Simulation summary

MnFeNi2 (space group #119), (100) face, 5.3 Å film by PET-OMat-S (machine-learned potential) → surface energy 2.3 J/m2
NiCuZn2 (space group #123), (110) face, 7.7 Å film by PBE → surface energy 1.4 J/m2
ordered Ge0.5Si0.5O2 (space group #4), (001) face, 14.1 Å film by PET-OMat-S (machine-learned potential) → surface energy 1.4 J/m2
zinc-blende ZnS (space group #216), (110) face, 7.6 Å film by LDA (remark: doubtful: it includes the strain energy of another functional's geometry) → surface energy 0.6 J/m2
pyrite-type PtBi2 (space group Pa-3), (001) surface, 6.7 Å film by PBEsol → surface energy 0.7 J/m2
PdAu (space group #129), (100) face, 4.3 Å film by r2SCAN (remark: doubtful: it includes the strain energy of another functional's geometry) → surface energy 1.5 J/m2
TiGeSi (space group #15), (001) face, 8.7 Å film by PBEsol (remark: doubtful: it includes the strain energy of another functional's geometry) → surface energy 1.9 J/m2
In2AlP3 (space group #44), (010) face, 6.1 Å film by RPBE (remark: doubtful: it includes the strain energy of another functional's geometry) → surface energy 0.6 J/m2